Nb3CrC4 in Pm-3m, no. 221 (-2% biaxial strain in the (001) plane) was studied in PET-OMat-S (machine-learned potential), where its E_strained − E_unstrained equals 18.66 meV per atom and its direction-averaged in-plane stress σ_ip (positive for tension) equals -14.14 GPa.
Within SevenNet-0 (machine-learned potential), CoNi5Mg2C2 in I4/mmm, no. 139 is found to have a ΔE_f of -0.15 eV atom⁻¹.
MnSi4 in Im-3m, no. 229 was studied in HSE06 (remark: doubtful), where its ΔE_f equals 0.38 eV atom⁻¹.
RbKNa2SeS in Imm2 was studied in r²SCAN+D4, where its average electronic part of the relative permittivity equals 3.410 and its polarization-averaged long-wavelength refractive index equals 1.847.
Within HSE12s+SOC, In3Al4As7 in R3m, no. 160 is found to have a theoretical band gap of 1.40 eV.
Within LDA, LiCu2VSe2S2 in P2, no. 3 (remark: doubtful) is found to have an average electronic part of the relative permittivity of 6.595 and a polarization-averaged long-wavelength refractive index of 2.568.
Within PBEsol, V3CN2 in Amm2, no. 38 is found to have a V/N of 9.2 Å³ per atom.
LuTiGa in P4/nmm, no. 129 was studied in HSE06, where its V/N equals 20.8 Å³ per atom.